DFT results

Within harmonic phonons (r2SCAN+U, with PBEsol+U's Born charges), CuMnVO₄ (Cmcm) (element: Cu) is found to have a single-axis r.m.s. atomic displacement √⟨u²⟩ of Cu at T = 0 K (r2SCAN with Hubbard U) of 0.0603 angstrom and a single-axis r.m.s. atomic displacement √⟨u²⟩ of Cu at T = 298 K (r2SCAN with Hubbard U) of 0.159 angstrom.